Calculated properties

Compound	Space group	System	Method	Result
cubic ScCu₄Sn	F4̄3m	-	the RPA on formation and cohesion (on r2SCAN's orbitals)	E_coh (RPA) 3.61 eV/atom
triclinic Li₂Ca₄Si₄O₁₃	P1̄	-	r²SCAN	shear modulus μ 32 GPa; E 81 GPa
cubic AgBC₄N₄	P4̄3m	-	G0W0 from r2SCAN, before the exciton	calculated G0W0 band gap without excitonic effects 7.69 eV
(1 0 1) monoclinic HfZrC surface	C2/m	-	r²SCAN	work function Φ 3.62 eV
orthorhombic LaCd₃As₃	Ama2	-	r2SCAN+rVV10	ΔE_f -0.67 eV/atom
orthorhombic Sc₃P₂	Pnma	-	r²SCAN	average volume per atom 19.0 Å³/atom
Zn5Te4S	P3m1	-	r2SCAN+rVV10	magnetic moment per atom 0.00 μB/atom
cubic Ni₇O₈	Fm3̄m	-	r2SCAN+U	shear modulus μ 99 GPa; E 252 GPa
tetragonal LaAu₃In₄	P4/mmm	-	r²SCAN	B_0 84 GPa
orthorhombic Mn₂FeGa₃	Cmce	-	r²SCAN	ΔE_f -0.19 eV/atom
paracostibite CoSbS	-	-	r2SCAN with spin-orbit coupling	E_inv (r2SCAN, negative for inverted bands) 0.92 eV
monoclinic Na₃ZrF₇	Cm	treated as non-magnetic	r²SCAN	mass density 3.24 g/cc; cohesion energy 4.88 eV/atom
monoclinic Mn₂Ti₃O₈	C2/m	-	HSE06	calculated min. direct gap 3.18 eV; mass density 4.33 g/cc; energy relative to the most stable decomposition products 30 meV atom⁻¹
Eu2OsH6	Fm-3m	-	r²SCAN	shear modulus μ 32 GPa; E 82 GPa
GaRuO4	P2/c	-	r²SCAN	mass density 6.39 g/cc; energy relative to the most stable decomposition products 20 meV atom⁻¹; cohesion energy 4.87 eV/atom
MgB2O4	C2/c	-	AFQMC on the volume (with the RPA's size correction)	AFQMC bulk modulus 155.4 GPa; V_AFQMC 7.81 Å³/atom; ΔV/V (AFQMC − DFT) -0.1 %